Calculated properties

Task: estimate the r2SCAN result for an In atom (bonded to 6 O; to 5 O without the defect; 2.58 Å from the defect) at interstitial H (charge +1; as a hydroxyl; nearest metals Zn at 2.5 Å, Zn at 2.5 Å, In at 2.6 Å, Zn at 2.7 Å and Ga at 3.1 Å) in amorphous-phase InGaZnO4 (remark: such values missed their lab check, which had only other elements; a learned potential made the glass; includes a lasting rearrangement of the glass).
Answer: ¹¹⁵In quadrupole coupling C_Q (eQV_zz/h) -134 MHz and η (EFG) 0.15